Computed values

compound, space group, system, functional, remark, result
Hf2 N1 Zn1, "P6_3/mmc, no. 194", (0001) surface plane, RPBE, "on the Hf side of (0001), next to Hf", barrier to splitting adsorbed CO in RPBE 0.84 eV; transition-state energy for splitting CO in RPBE -1.329 eV; energy of CO's fragments side by side in RPBE -4.18 eV
La2Al3Si, Pmm2, (010) surface, RPBE, "on the La side of (010), C next to Al and La, O to La", barrier to splitting adsorbed CO in RPBE 0.96 eV; transition-state energy for splitting CO in RPBE -1.22 eV; energy of CO's fragments side by side in RPBE -3.81 eV
Fe1 Ge1 Mn4, "Cmmm, no. 65", (0 1 0) surface plane, RPBE, "on the Mn side of (010), next to Mn", barrier to splitting adsorbed CO in RPBE 0.70 eV; transition-state energy for splitting CO in RPBE -0.72 eV; energy of CO's fragments side by side in RPBE -2.17 eV
antiperovskite Sr3PbO, Pm-3m, (211) surface, RPBE, "on (211), C next to Pb and Sr, O to Sr", barrier to splitting adsorbed CO in RPBE 1.57 eV; barrier to splitting gaseous CO in RPBE 1.04 eV; energy of CO's fragments side by side in RPBE -0.47 eV; transition-state energy for splitting CO in RPBE 1.044 eV
B1 Hf4 N2, "R-3m, no. 166", (10-17) surface plane, RPBE, "on (10−17), next to Hf", barrier to splitting adsorbed CO in RPBE 0.56 eV